Computed values

| crystal | system | theory | remark | result |
|---|---|---|---|---|
| α-quartz SiO2(0001) with a geminal silanol density of 9.7 nm⁻² | etch step (*O)2SiF2 + FNO(g) → (*O)SiF3 + *ONO (FNO breaking the Si-O back bond), 1.44 nm² surface cell | rev-vdW-DF2//r2SCAN+rVV10 | r2SCAN+rVV10 missed its lab check on barriers; a lower path may exist | activation barrier relative to the adsorbed reactants 1.04 eV; relative TS energy (separated reactants = 0) 0.65 eV; activation energy of the reverse reaction 0.10 eV |
| bare Cu(111) | reaction [C4H8S]H* + RuO4 → [C4H8S]ORuO2(OH)* at a full inhibitor layer of butanethiol (bound by BuSH → C4H9S* + ½ H2; 6.1 per nm²), 1.48 nm² cell | optB88-vdW//r2SCAN+rVV10 | not checked against measurements; an unconfirmed saddle; the adsorbed precursor is ionized, so this holds only at about one per cell | activation energy from the adsorbed state 1.32 eV |